DFT results

B3 AlSb | derived from first-order quasi-harmonic phonons in HSE06 (with r²SCAN's k-mesh correction) | absolute difference between the HSE06 mean linear thermal expansion coefficient at 300 K and 17 × 10⁻⁶/K 12.77 10⁻⁶/K
Ni2Mn3O8 (Pmn21) | r²SCAN+U | IR intensity of the strongest mode 1480 km/mol per formula unit | total IR intensity per unit volume 79.80 km/mol per Å³ | strongest IR peak intensity normalized to the sum of all IR intensities 14 % | maximum phonon frequency ω_max at the Gamma point (no NAC) 741 1/cm
Mg2ZnO3 (Immm) | DFT-HSE06 | net spin moment 0.0 μB per atom
Y12Co6Bi (Im-3) | r²SCAN, for the best-conducting or the mean polarisation | E_pl of the lowest plasmon mode (best-conducting or average polarization) 13.05 eV
SnCaGeO5 (C2/c) | DFT-r2SCAN | theoretical E_g 3.4 eV
Y4GeTe3 (Pm-3m) | DFT-r2SCAN | theoretical density 5.93 g/cm3 | decomposition energy ΔE_d (compound minus competing phases) 74 meV/atom | cohesive energy E_c 4.85 eV per atom | electronic density of states at the Fermi level N(E_F) 0.33 per eV per atom
Rb6Si10O23 (Amm2) | r²SCANh | static dielectric constant 6
CuLaSrS3 (Pnma) | DFT-HSE06 | net spin moment 0.0 μB per atom
Mo2Ba3O9 (C2/c) | DFT-HSE06 | E_form -2.6 eV per atom
Sn3BaO4 (P-62c) | DD-r²SCANH with spin-orbit coupling | theoretical E_g 3.0 eV
Zn2SrO3 (Immm) | DFT-r2SCAN | phonon thermal conductivity κ_ph in the direction where it is highest, from the Boltzmann equation with r2SCAN at 300 K 4.96 W/m-K
NbZrO4F (P2221), temperature: 300, carriers: electrons, doping: 19 | DFT-r2SCAN | longitudinal elastic constant supplied to AMSET 243 GPa
Ta2CuTe4 (Pm) | DFT-r2SCAN | ratio of the second-largest to the largest principal plasma energy 0.58 | flat-surface absorptance averaged over the solar spectrum 60 % | localized surface plasmon resonance quality factor −ε_1/ε_2 at 1550 nm 0.00 | reflectance R at λ = 1550 nm 46 % | difference in %R between polarizations (λ = 1550 nm) 27 points
Sr2GdRuO6 (P21/c) | Boltzmann equation in r²SCAN | relative coherence contribution to the lattice thermal conductivity at 300 K (BTE, r2SCAN) 13.00 % | average relative linewidth ⟨Γ/ω⟩ at 300 K from the r2SCAN phonon Boltzmann equation 3.00 %
Ga2Te2Se (Cc) | r²SCAN+rVV10 | volume 29 Å³/atom
In3MgSc5 (P63/mcm) | DFT-PBEsol | shear modulus of elasticity 45 GPa | Young's modulus E 112 GPa
Pt3Bi2S2 (I213) | HSEsol | theoretical E_g 0.0 eV
(0 0 1) Au5Ag3 surface (Cmmm) | DFT-r2SCAN | surface formation energy 1.0 J m⁻²
ZrSe3 (P21/m) | r²SCAN+rVV10 | E_form -1.2 eV per atom
(0 1 1) YSe5 surface (Cmcm) | r²SCAN+D4 | surface formation energy 0.2 J m⁻²
AgSrTeF (P4/nmm) | strained cells' levels (r²SCAN, without spin-orbit coupling) | deformation potential constant for holes 2.4 eV
1T-SiTe2 (P-3m1) | r²SCAN+D4 | theoretical density 5.58 g/cm3 | decomposition energy ΔE_d (compound minus competing phases) 131 meV/atom | electronic density of states at the Fermi level N(E_F) 0.49 per eV per atom; vs measured: SiTe2 (phase not stated): density = 4.39 g/cm³
In3Cd2Li3 (Immm) | linear response in r²SCAN | electron-phonon coupling constant λ 0.49
Ca2Pt7InP3 (I-4m2), (116) surface | DFT-r2SCAN | surface formation energy 1.1 J m⁻²